Q: What does scalar-relativistic ωB97M-V give for an isolated system of one neutral palladium atom and one neutral xenon atom (lowest electronic state found, head-on collision, by centre-of-mass energy) (remark: not checked against measurements)?
A: The turning-point distance for a collision energy of 1 eV is 2.134 Å, the turning-point distance for a collision energy of 3 eV is 1.975 Å, the turning-point distance for a collision energy of 10 eV is 1.746 Å, the turning-point distance for a collision energy of 30 eV is 1.504 Å, the turning-point distance for a collision energy of 100 eV is 1.230 Å and the turning-point distance for a collision energy of 300 eV is 0.987 Å.

Task: estimate the scalar-relativistic ωB97M-V result for an isolated system of one neutral yttrium atom and one neutral cadmium atom (lowest electronic state found, head-on collision, by centre-of-mass energy) (remark: not checked against measurements).
Answer: turning-point distance for a collision energy of 1 eV 2.498 Å, turning-point distance for a collision energy of 3 eV 2.191 Å, turning-point distance for a collision energy of 10 eV 1.822 Å, turning-point distance for a collision energy of 30 eV 1.502 Å, turning-point distance for a collision energy of 100 eV 1.181 Å and turning-point distance for a collision energy of 300 eV 0.928 Å